First-principles data

| formula | symmetry | system | theory | remark | result |
|---|---|---|---|---|---|
| bixbyite Y2O3 | - | F–Ge defect pair (F_O–Ge_Y), ground-state configuration in each charge state | r2SCAN | the supercell may bias an open shell's anisotropy; not checked against measurements | min. slope of formation energy vs. (001) biaxial tensile strain across orientational variants of the defect, q = -1, EF = VBM -92 meV/%; maximum dE_f/dε over defect orientations for biaxial tensile strain in the (001) plane, q = -1, EF at the VBM -38 meV/%; dE_f/dε for uniaxial stress ∥ [110] (ε > 0 in tension, q = -1, EF = E_VBM, min. over orientations) -57 meV/%; formation energy change per unit tensile strain under [110] uniaxial stress, highest value over orientations, q = -1, EF at the valence band maximum 20 meV/% |
| monoclinic HfO2 | P2_1/c, No. 14 | Lu–Nb defect pair (Lu_Hf–Nb_Hf), ground-state configuration in each charge state | HSE06 | the supercell may bias an open shell's anisotropy; not checked against measurements | strain derivative of the defect formation energy, dE_f/dε, for biaxial tension in the (001) plane, q = -1, EF at the VBM -93 meV/%; slope of defect formation energy vs. tensile strain, uniaxial stress along [100], charge -1, Fermi level at the valence band edge -61 meV/% |
| HfZrO4 | Pc, No. 7 | La–W defect pair (La_Zr–W_Hf), ordered phase of the alloy, minimum-energy defect configuration at each q | r2SCAN | the supercell may bias an open shell's anisotropy; not checked against measurements | strain derivative of the defect formation energy, dE_f/dε, for biaxial tension in the (001) plane, q = -1, EF at the VBM -192 meV/%; slope of defect formation energy vs. tensile strain, uniaxial stress along [100], charge -1, Fermi level at the valence band edge -27 meV/% |
| rutile SnO2 | P42/mnm | Ga on Sn's site next to Ta on Sn's site, in its lowest form at each charge | HSEsol | the supercell may bias an open shell's anisotropy; not checked against measurements | strain derivative of the defect formation energy, dE_f/dε, for biaxial tension in the (001) plane, q = +1, EF at the VBM 61 meV/%; slope of defect formation energy vs. tensile strain, uniaxial stress along [100], charge +1, Fermi level at the valence band edge 12 meV/% |